Simulation summary

When a neutral nitrogen interstitial defect in TaFePt14 (P4/mmm) (32-site supercell) is calculated with DFT-HSE06, the net spin moment of the cell is 13.36 μB and the largest spin moment on one atom is 3.849 μB. When an ultrathin sheet of MoVS4 (Cm) (2-layer slab) is calculated with rVV10, the density of states within about 0.2 eV of the Fermi level is 0.569 states/eV per atom. We ran DFT-HSE06 on a substitutional lead impurity at the silver site in BeAg2SnTe4 (I-42m) (1 out of 8) (remark: doubtful: the average over energy may be far from the value at the Fermi level itself, and can even change the other way) and found that its density of states within about 0.4 eV of the Fermi level is 0.154 states/eV per atom. We ran DFT-HSE06 on La2ScZn (P4mm) and found that its density of states within about 0.4 eV of the Fermi level is 0.952 states/eV per atom.